{"compound": "monoclinic AlCl3", "space_group": "C2/m, #12", "system": "freestanding sheet, thickness 1 layer", "method": "r²SCAN+D3(BJ)", "remark": "doubtful", "reciprocal of the direction-averaged inverse hole effective mass [m₀]": 1.912}
{"compound": "orthorhombic TiVO4", "space_group": "Cmmm, #65", "system": "(010)-oriented surface, 13.2 Å thick layer", "method": "PBEsol", "magnetic moment [Bohr magnetons per atom]": 0.17}